Simulation summary

compound  method  remark  electron-phonon resistivity ρe-ph at T = 295 K [micro-ohm cm]  carrier mean free path of the electrons at 295 K, as the ρλ product over the electron-phonon resistivity [nm]
fluorite-type lanthanum dihydride  RPBE + Boltzmann transport with electron-phonon scattering  the same calculation in r2SCAN missed its lab check  19.5  9.00